Calculated properties

Pca2₁ ZrO2 with 6.25% Co on cation sites, compensated by vacancies on 3.12% of O sites (stress-free, one Zr30Co2O62 SQS, most favourable unconstrained ferroelectric reversal path identified in a cell of 32 f.u.) was studied in r2SCAN+rVV10 (remark: not checked against measurements; its saddle is one of uniform reversal), where its polarization switching barrier equals 20.1 meV per formula unit.